Task: estimate the PBEsol+DMFT result for MgFe2O4 (Imma).
Answer: largest lasting moment of a d shell in the paramagnet 4.706 μB and largest instantaneous moment of a d shell 4.733 μB

Task: estimate the PET-MAD-S 1.6 (machine-learned potential) result for Ag4 Sb1 (No. 12).
Answer: shear modulus (Hill average) 18.23 GPa, Young's modulus (Hill average) 51.05 GPa, Poisson's ratio (Hill average) 0.400, longitudinal speed of sound in a polycrystal 3.375 km/s, transverse speed of sound in a polycrystal 1.376 km/s and elastic Debye temperature 173.5 K

Q: What does DFT (PBEsol) give for Au2 Pt1 Sc3 (No. 123) (keeping the Sc<sub>3</sub>PtNi<sub>2</sub> lattice)?
A: The bulk modulus is 227 GPa.

Task: estimate the r2SCAN+rVV10 result for C5H5N3Te (P-1).
Answer: energy of formation 0.07 eV/atom

Task: estimate the DFT-LDA result for CH<sub>3</sub>Br (No. 36).
Answer: energy of formation -0.29 eV/atom

Q: What does r2SCAN+rVV10 give for rutile nickel(IV) oxide (remark: doubtful)?
A: The density of states within about 0.2 eV of the Fermi level is 0.704 states/eV per atom.

Q: What does rVV10 give for Ti7 W6 (No. 166)?
A: The density of states within about 0.4 eV of the Fermi level is 1.153 states/eV per atom.

Q: What does HSEsol give for alpha-TiAu?
A: The calculated band gap is 0.00 eV.

Q: What does DFT (r2SCAN) give for Mg4 Pb4 S1 Se4 Te3 (No. 1)?
A: The lattice constant a is 7.446 Å, the lattice constant b is 8.359 Å, the lattice constant c is 8.373 Å, the density is 6.440 g/cm³ and the mean distance to the nearest neighbour is 2.837 Å.

Q: What does hybrid DFT (HSE06) give for Pb3 S4 Se2 Sn3 (No. 156) (uniaxially strained by -1% along [11-20])?
A: The uniaxial stress, positive in tension is -0.505 GPa.

Task: estimate the hybrid DFT (HSE06) result for Au2 Cu1 Sn1 Te4 (No. 121).
Answer: energy of formation -0.15 eV/atom

Q: What does hybrid DFT (HSE06) give for rhombohedral barium bismuth oxide (+3.6% shear deformation between [0001] and [11-20]) (remark: doubtful: the cells may differ in a second way, such as a distortion that only some of them made, so their differences needn't come from the stated change)?
A: The mean distance to the nearest neighbour is 2.249 Å, the shortest distance from Ba to its first shell of neighbours is 2.716 Å and the longest distance from Ba to its first shell of neighbours is 2.808 Å.